Formula & Symmetry & Method & Remark & Maximum zone-center phonon frequency (no LO-TO splitting) [1/cm] \\
\hline
Rb3OI & Pm-3m & r2SCAN & without LO-TO splitting & 165 \\